DFT results

| Compound | Space group | System | Method | Remark | Result |
|---|---|---|---|---|---|
| amorphous InGaZnO_x (In/Ga/Zn molar ratio 1/3/2) | - | Ga atom (bonded to 4 O; 3.07 Å from the defect) at an O vacancy holding two H (charge +2; as one H on metal and a hydroxyl; the missing O was bonded to 1 Ga and 3 Zn; nearest metals Ga at 1.7 Å, Zn at 2.1 Å, Zn at 2.2 Å, Zn at 2.7 Å and Ga at 3.0 Å) | HSE06 on r2SCAN geometries | such values missed their lab check; a learned potential made the glass; includes a lasting rearrangement of the glass; the sign means little, as η is near 1 | ⁷¹Ga C_Q 10.5 MHz |
| Ta substituting for Al at the Σ5 (210)[001] symmetric tilt grain boundary in L12 Al3Sc | - | 0.89 solute atoms per nm² | r2SCAN | - | d_min(Ta-Al) 2.71 Å; d_min(Ta-Sc) 2.96 Å; expansion normal to the boundary relative to the clean boundary 0.01 Å |
| PF2 adsorbed on Rh(111) | - | - | optB88-vdW//rev-vdW-DF2 | the same calculation in rev-vdW-DF2 missed its lab check | formation energy taking HF(g), PH₃(g) and H₂(g) as reference states -2.94 eV |
| (0001)-oriented β-Si₃N₄ with 6.0 NH₂ and 6.0 NH surface species per nm² | - | band of the bend of NH bonded to two Si (the 2nd highest in wavenumber of 4 such; one mode per cell) at the reacting site after the step N-HfCl3* + NH3 → N-HfCl2(NH2)* + HCl (earlier: HfCl4 binds at N-H and loses Cl as HCl), cell covering 1.5 square nanometres | r2SCAN+rVV10 | not checked against measurements; the product may have lower forms | IR intensity per cell with the field normal to the surface 3.2 km/mol |
| a-InGaZnO (In:Ga:Zn = 4:2:3) with one O atom replaced by N | - | first coordination shell of the O site before defect formation: Ga 1.82 Å, Zn 1.97 Å, Zn 2.02 Å, In 2.26 Å | r2SCAN | a learned potential made the glass; not checked against measurements, and a related check on crystals missed; one site in one model | (-/+) charge transition level above the VBM 0.31 eV |
| bare Ru(0001) | - | reaction [C2F3O2]* + Hf(NMe2)4 → NMe2* + [C2F3O2]Hf(NMe2)3* (Hf(NMe2)4 = tetrakis(dimethylamido)hafnium) at a full inhibitor layer of CF3COOH (bound by CF3COOH → C2O2F3* + ½ H2; 6.3 per nm²), 1.57 nm² cell | rev-vdW-DF2//r2SCAN+rVV10 | not checked against measurements; from a constrained structure, not a true saddle; its electronic state is in doubt; the adsorbed precursor is ionized, so this holds only at about one per cell | activation barrier relative to the adsorbed state 6.56 eV |
| amorphous Al₂O₃ film surface with an areal OH density of 7.2/nm² | - | MoCl5 adsorbed on a full inhibitor layer of isopropanol (bound by iPrOH + OH* → C3H7O* + H2O; 3.6 per nm²), less one molecule per cell,, cell footprint 1.11 nm² | HSE06-D3(BJ)//r2SCAN+rVV10 | not checked against measurements; one patch of a glass that a learned potential made; the slab has a lower form | molecular E_ads, negative for exothermic adsorption -1.01 eV |
| amorphous SiO₂ film surface with an areal OH density of 4.1/nm² | - | reaction Ru(tmm)(CO)3 → Ru(tmm)(CO)2* + CO (Ru(tmm)(CO)3 = tricarbonyl(trimethylenemethane)ruthenium) at a full inhibitor layer of benzotriazole (bound by benzotriazole + OH* → C6H4N3* + H2O; 2.1 per nm²), cell footprint 1.45 nm² | rev-vdW-DF2//r2SCAN+rVV10 | not checked against measurements; one patch of a glass that a learned potential made; the slab has a lower form | reaction energy with the products still adsorbed, referenced to the separated reactants 1.12 eV; ΔE, separated reactants → separated products 1.32 eV |
| one added water molecule (whole or as two hydroxyls) in amorphous InGaZnO4 of low density (4.75 g/cm³) | - | at a site beside a void where it rests at charge 0 as two hydroxyls, with O bonded to Ga at 1.84 Å, In at 2.45 Å, and O bonded to Zn at 1.92 Å, In at 2.25 Å | r2SCAN | a learned potential made the glass; not checked against measurements, and a related check on crystals missed; one site in one model | total energy of the two-hydroxyl configuration minus that of the molecular configuration -0.37 eV |
| freestanding (011)-oriented ZrO₂ thin film 8 cation layers thick, cut from the ferroelectric orthorhombic Pca2_1 phase | - | c as the polar axis, biaxial strain of -3%, OH⁻/H⁺ adsorbed on the positive/negative polar surfaces, 1 each per 36 Å² | r2SCAN+rVV10 | not checked against measurements; it may have no barrier to the lower form; only metastable | eff. coordination no., cation layer 7 from the positive-polarization side 6.8; eff. coordination no., cation layer 8 from the positive-polarization side 5.7 |
| Ir(EtCp)(chd) adsorbed on Ir(111) precovered with 7.4 O per nm² | - | 1.61 nm² cell, chd: 1,3-cyclohexadiene | optB88-vdW//rev-vdW-DF2 | the same calculation in rev-vdW-DF2 missed its lab check on clean surfaces; includes a transfer of charge that depends on the cell, and is probably overstated; an adsorbed state may be short-lived | E_ads (negative if bound) -1.45 eV |
| Ta at the coincidence interface of Ru(0001) with Al-terminated α-Al2O3(0001) | - | one solute atom per 0.76 nm², matched at 3:1 surface cells, rotated by 30°, Al2O3 strained by -1.6% and -1.6% | RPBE | not checked against measurements; an idealized interface, with no sites tried inside the Al2O3; the cell's two interfaces act on each other across the thin layer; a lower structure may exist; a lower, rearranged form isn't counted | minimum segregation energy over all sites, relative to a substitutional site in bulk Ru (negative if bound) -0.38 eV |
| Cu | Fm3̄m | atomic oxygen adsorbed on the (111) surface, unreconstructed stepped (332) surface, 11.7 Å wide terraces, close-packed B steps with triangular microfacets, O adsorbed in hcp hollows at the terrace center every 7.6 Å parallel to the step, each bound to 3 terrace Cu | PBEsol | converged only to about 0.04 eV | work function minus that of the bare surface 0.25 eV |
| vacuum-separated HfO₂ (100) slab containing 8 cation planes and constructed from the tetragonal structure (space group P42/nmc) | - | 3 adsorbed HCl per face per 37 Å² surface unit cell, indices based on a 3.6 × 3.6 × 5.2 Å unit cell | one-shot HSE06 on r2SCAN+rVV10 orbitals and geometries | not checked against measurements; some molecules are loosely bound and turn easily; sensitive to the arrangement of H; the k-mesh can miss a band edge | electron affinity E_vac − EC (bulk EC, avg. of both faces) 2.80 eV |
| a-HfO₂ with Ru(0001) top and bottom electrodes | - | model's 15 Ru atoms bonded to nine Ru and one O in the electrode in a stack | PBEsol on r2SCAN geometries | atoms' shifts narrowly missed their lab check; one small model of the interface; the stack has a lower, rebuilt form | mean ΔEB(Ru 3d) (initial state, relative to the electrode-interior mean) -0.13 eV; Ru 3d ΔBE (initial state, min) vs. the electrode-interior average -0.33 eV; highest initial-state Ru 3d chemical shift referenced to the mean peak position inside the electrode 0.02 eV |
| gas-phase dissociation AlMe(iBu)⁺ → Al(iBu) + CH3⁺ | - | - | ωB97M-V//ωB97X-D3(BJ) | not checked against measurements | ΔE_diss(0 K) 5.96 eV |
| subsurface hydrogen occupying an interstitial position in Si-terminated Mo₃Si(110) | - | 1.5 H atoms/nm², lowest-energy site 2.15–4.3 Å below the surface | rev-vdW-DF2 | - | Δr_max (host atoms) 0.09 Å; deformation energy E_def of the host lattice 0.22 eV |
| amorphous InGaZnO_x (In/Ga/Zn molar ratio 2/1/2) | - | Zn atom (bonded to 4 O at 1.91 to 1.99 Å), pristine, quenched model 2 | HSE06 on r2SCAN geometries | such values missed their lab check; a learned potential made the glass | ⁶⁷Zn quadrupole coupling constant (C_Q) -16.9 MHz |
| silicon dangling bond back-bonded to three silicon atoms near the interface of HfO₂ with Si(001) | - | 0.7 Å into the Si from interface 2, the lower (001) face of Si against HfO2, total charge 0, reaction: Si• + NH3 → Si-NH2 + H | HISS + transition-state theory with a kT/h prefactor | one path at one site in one model; the released atom ends up bonded, not free; more than one step, with one saddle converged; not checked against measurements | log10(k_forward [s⁻¹]), ZPE included, at 125 °C 1.3; log10(k_forward [s⁻¹]), ZPE included, at 400 °C 6.3; decadic logarithm of the ZPVE-corrected rate constant of the reverse reaction in s⁻¹ at 125 °C -1.7; decadic logarithm of the ZPVE-corrected rate constant of the reverse reaction in s⁻¹ at 400 °C 4.5 |
| HfO₄Zr | Pc | substitutional S on the O site (SO), polar orthorhombic phase, Hf and Zr in alternate (001) planes, charge 0, on the O site with 2 Hf at 2.04 to 2.14 Å and 1 Zr at 2.17 Å, atom: Zr with 6 O at 2.03 to 2.34 Å and 1 S at 2.50 Å, 2.5 Å from the defect | HSE06 ΔSCF on r2SCAN geometries | such values missed their lab check, which had only other elements | binding-energy shift of the Zr 3d photoemission peak from its position in the defect-free material -0.40 eV |
| anti-rutile NTi₂ | - | cell and coordinates from the r²SCAN meta-GGA | HSE06 + Boltzmann transport with a constant mean free path | the same calculation in r2SCAN missed its lab check; so anisotropic that a polycrystal's value can lie far from the mean | initial slope dρ_H/dB of the ordinary Hall resistivity for B ∥ a at 295 K (negative if electron-like) -2.53 ×10⁻¹⁰ m³/C; RH (ordinary, B → 0, B ∥ c, T = 295 K, negative if electron-like) 13.0 ×10⁻¹⁰ m³/C; ordinary RH at 295 K (low-field limit, directional average, negative if electron-like) 2.65 ×10⁻¹⁰ m³/C |
| gaseous BH2OCH(CH2N(CH3)2)(CH3) | - | at 10 Pa with 100 Pa N₂ as the bath gas | unimolecular rate theory on r2SCAN-D4//PBE0-D3(BJ) | the same calculation in ωB97M-V missed its lab check on main-group rates; faster routes may be missing | log10 of an upper bound on the total one-step unimolecular decomposition rate in s⁻¹ at 100 °C -14.4; log10 of an upper bound on the total one-step unimolecular decomposition rate in s⁻¹ at 200 °C -7.1; log10 of an upper bound on the total one-step unimolecular decomposition rate in s⁻¹ at 300 °C -2.4; log10 of an upper bound on the total one-step unimolecular decomposition rate in s⁻¹ at 400 °C 1.0; temperature where the upper bound to the summed rate of one-step unimolecular decomposition pathways equals 0.01 s⁻¹ 310 °C |
| wurtzite Al₀.₆₇Sc₀.₃₃N containing 2.08 at.% boron relative to total cations | - | stress-free, single Al₃₁Sc₁₆BN₄₈ special quasirandom structure, collective polarization reversal through the hexagonal-BN-like intermediate | HSE06 on r2SCAN+rVV10 geometries | - | theoretical band gap Eg (at the transition state) 2.78 eV |
| the gas-phase ion-pair formation e⁻ + GeBr3I → GeBr3⁺ + I⁻ + e⁻ | - | - | PBE0-D3(BJ)//ωB97X-D3(BJ) | not checked against measurements | thermochemical onset at 0 K 7.57 eV |